crystal  symmetry  case  method  remark  isotropic ²⁹Si hyperfine coupling a [MHz]  axial ²⁹Si hyperfine coupling b (A∥ = a + 2b) [MHz]
elemental silicon-I  -  interstitial ruthenium, charge 0, spin 1, about Td symmetry, nucleus: Si with 4 Si at 2.36 Å, 6.08 Å from the atom with the most spin, mean of 24 alike  DFT-HSE06  the isotropic part lacks core polarization  -0.77  -0.27
4H-carborundum  P6_3mc, no. 186  manganese-for-silicon substitution, 4H polytype, charge 0, spin 3/2, on the hexagonal site of Si, about C3v symmetry, nucleus: Si with 4 C at 1.88 to 1.89 Å, 3.09 Å from the atom with the most spin, mean of 6 alike  DD-PBE0 on HSE06 geometries  may be spin-contaminated; the isotropic part lacks core polarization  -9.93  -0.75
β-trisilicon tetranitride  P6_3/m, no. 176  oxygen-for-nitrogen substitution, charge -2, spin 1/2, on the N site with 3 Si at a mean 1.74 Å, about C1 symmetry, nucleus: Si with 1 O at 1.65 Å and 3 N at 1.75 to 1.82 Å, with the most spin  DD-PBE0 on HSE06 geometries  this charge is never the stable one; the isotropic part lacks core polarization  -268  -25.7
α-quartz silicon dioxide  P3_221, no. 154  defect pair of a carbon-for-silicon substitution and a germanium-for-silicon substitution, charge +1, spin 1/2, about C1 symmetry, nucleus: Si with 4 O at 1.60 to 1.66 Å, 1.66 Å from the atom with the most spin  PBEsol on HSE06 geometries  the isotropic part lacks core polarization  38.7  -0.89